First-principles data

NiSi₂P₃ [No. 44], ε_[001] = -1.5%, uniaxial
functional: PBEsol+DMFT
largest lasting magnetic moment of any d shell in the paramagnetic regime: 0.097 μ_B
largest instantaneous d-electron local moment: 0.983 μ_B
quasiparticle mass enhancement 1/Z: 1.257

HgPbMn₂Te₄ [No. 12]
functional: PBEsol+DMFT
largest lasting magnetic moment of any d shell in the paramagnetic regime: 4.187 μ_B
largest instantaneous d-electron local moment: 4.254 μ_B

ScTiMn₂Cu₈Ga₄ [No. 139]
functional: PBEsol+DMFT
largest lasting magnetic moment of any d shell in the paramagnetic regime: 3.526 μ_B
largest instantaneous d-electron local moment: 3.666 μ_B

MnFe₈Ni₃ [No. 47], at a pressure of 2.5 GPa
functional: PBEsol+DMFT
largest lasting magnetic moment of any d shell in the paramagnetic regime: 3.271 μ_B
largest instantaneous d-electron local moment: 3.499 μ_B

Ti₂Co [No. 139], ε_[110] = +2.4%, uniaxial
functional: PBEsol+DMFT
largest lasting magnetic moment of any d shell in the paramagnetic regime: 0.290 μ_B
largest instantaneous d-electron local moment: 1.650 μ_B
quasiparticle mass enhancement 1/Z: 1.381

hcp Ni, ε_[0001] = +1.5%, uniaxial
functional: PBEsol+DMFT
largest lasting magnetic moment of any d shell in the paramagnetic regime: 0.328 μ_B
largest instantaneous d-electron local moment: 1.041 μ_B
quasiparticle mass enhancement 1/Z: 2.281

PtNi4 [Immm]
functional: PBEsol+DMFT
largest lasting magnetic moment of any d shell in the paramagnetic regime: 0.370 μ_B
largest instantaneous d-electron local moment: 1.054 μ_B
quasiparticle mass enhancement 1/Z: 2.135

MnFe₃ [No. 51]
functional: PBEsol+DMFT
largest lasting magnetic moment of any d shell in the paramagnetic regime: 1.628 μ_B
largest instantaneous d-electron local moment: 2.465 μ_B

MoB [I41/amd]
functional: PBEsol+DMFT
largest lasting magnetic moment of any d shell in the paramagnetic regime: 0.052 μ_B
largest instantaneous d-electron local moment: 1.716 μ_B
quasiparticle mass enhancement 1/Z: 1.082

Mg2ZrMnN4 [P2/m], on the lattice of Mg2ZrTiN4
functional: PBEsol+DMFT
largest lasting magnetic moment of any d shell in the paramagnetic regime: 3.083 μ_B
largest instantaneous d-electron local moment: 3.316 μ_B

CaPdNi [No. 74]
functional: PBEsol+DMFT
largest lasting magnetic moment of any d shell in the paramagnetic regime: 0.164 μ_B
largest instantaneous d-electron local moment: 0.951 μ_B
quasiparticle mass enhancement 1/Z: 1.510

Ti₂Ag [No. 139], ε_[100] = -0.75%, uniaxial
functional: PBEsol+DMFT
largest lasting magnetic moment of any d shell in the paramagnetic regime: 0.119 μ_B
largest instantaneous d-electron local moment: 1.680 μ_B
quasiparticle mass enhancement 1/Z: 1.181